DFT results

With DD-r2SCANH, we obtain for Cs2AuCuTe2 in C2/m, #12 a calculated electronic band gap of 3.15 eV.

Calculations on rutile cobalt difluoride with PBEsol+DMFT yield a calculated electronic band gap of 6.45 eV.

Calculations on Co2PtAl3 in P4/mmm, #123 with r2SCAN-L (remark: doubtful: it includes the strain energy of another functional's geometry) yield a ΔH_f of -0.68 eV/atom.

Calculations on ZnHfO3 in R3c with DFT (r2SCAN) (remark: doubtful: two programs disagree under PBEsol) yield a volume of 11.5 Å3/atom.